First-principles data

With DFT-r2SCAN, we obtain for the (0001) cadmium monoxide surface (space group P6_3/mmc) (film 9.5 angstroms in thickness) a surface energy σ of 0.64 J/m^2. Experiment gives CdO (Fm-3m) a mean surface energy of 0.5 J/m² (rough surface enthalpy from heat of dissolution of powder, heat of solution calorimetry).
With DFT-PBEsol, we obtain for Cu4RhCa (space group F-43m) a D(E) averaged from about 0.4 eV below to about 0.4 eV above EF of 0.404 states/eV per atom.
Calculations on La3Cu4SbO4S2Se2 (space group I4mm) with DFT-PBEsol yield an average volume per atom of 16.5 Å³/atom.
With PBEsol+DMFT, we obtain for Rh2CoSb (space group I4/mmm) a highest long-lived on-site d-electron moment in the paramagnetic (PM) phase of 1.700 μB and a maximum instantaneous local moment of a d shell of 1.898 μB.
Calculations on a neutral vacant manganese site (VMn) in Co7Mn (space group P4/mmm) (32-site supercell) with DFT-PBEsol (remark: doubtful) yield a D(E) averaged from about 0.4 eV below to about 0.4 eV above EF of 1.390 states/eV per atom, a DOS spin polarization near EF of -34.04 %, a net spin magnetisation per cell of 41.75 μB and a largest on-site spin moment of 2.416 μB.
Calculations on a neutral vacant platinum site (VPt) in PtFe2 (space group Pnma) (24-site supercell) with r2SCAN+rVV10 yield a D(E) averaged from about 0.4 eV below to about 0.4 eV above EF of 0.685 states/eV per atom, a DOS spin polarization near EF of -61.07 %, a net spin magnetisation per cell of 50.67 μB and a largest on-site spin moment of 3.196 μB.
Calculations on the (001) MoTiSi4 surface (space group C2/m) (film 7.1 angstroms in thickness) with DFT-HSE06 yield a work function φ of 4.34 eV.
With DFT-HSE06, we obtain for tin incorporated on the iridium sublattice (SnIr) in IrPbKH6 (space group P3m1) (25% Sn doping) a calculated max. energy gap near EF of 1.859 eV and a calculated energy gap between occupied and unoccupied states of 0.000 eV.
With HSE03, we obtain for the (100) surface of WMo2O6 (space group P42/mnm) (7.4 Å film) a D(E) averaged from about 0.2 eV below to about 0.2 eV above EF of 0.311 states/eV per atom.
With DFT-PBEsol, we obtain for UI2O8 (space group P21/c) a unit-cell parameter a of 4.162 angstrom, a cell length b of 16.08 angstrom and a c-axis length of 5.753 angstrom.
Calculations on Cu2PtCo (space group I-4m2) with MACE-MPA-0 (machine-learned potential) yield an incompressibility of 164 GPa.
Calculations on nickel incorporated on the gold sublattice (NiAu) in AuRu2Nb2 (space group P4/mbm) (1 out of 6) with mBEEF yield a D(E) averaged from about 0.4 eV below to about 0.4 eV above EF of 0.602 states/eV per atom.
With DFT-PBEsol, we obtain for the (100) CuCo2Ti2 surface (space group P4/mbm) (film 6.7 angstroms in thickness) a D(E) averaged from about 0.2 eV below to about 0.2 eV above EF of 1.060 states/eV per atom.
With WC, we obtain for molybdenum incorporated on the tantalum sublattice (MoTa) in Au5Ta (space group Amm2) (1 out of 6) (remark: doubtful: it includes the strain energy of another functional's geometry) a substitutional energy of 0.87 eV.
Calculations on InSnAu4Sb2Bi4 (space group Pm) with DFT-PBEsol yield a density ρ of 10.94 g/cm³, a ⟨dNN⟩ of 2.905 angstrom, a unit-cell parameter a of 8.200 angstrom, a cell length b of 4.737 angstrom, a c-axis length of 8.651 angstrom and an interaxial angle β in the conventional cell of 108.4 deg.
With MS-PBEl, we obtain for a neutral O interstitial in MgLa2Y (space group I-4m2) (36-atom cell) a D(E) averaged from about 0.4 eV below to about 0.4 eV above EF of 1.321 states/eV per atom.